1. KNaF2(11-20) slab (R-3m, #166), 5.2 Å thick layer: DFT-PBEsol average nearest-neighbour interatomic distance 2.349 angstrom, vertical distance between the film's topmost and bottommost nuclei 3.766 angstrom, shortest interatomic distance 2.253 angstrom
2. Cu3Au-type La3In: DFT-r2SCAN formation energy -0.39 eV atom⁻¹
3. V2TaMoC4 (C2/m, #12), Mo_V^0, 32-atom supercell, referenced to the pure elements: DFT-PBEsol E_f 1.13 eV
4. Cr3Ga (Pm-3n, #223), Hg_Ga, x_Hg = 12.5%: DFT-PBE N(E) within ~0.4 eV of EF 0.715 states/eV per atom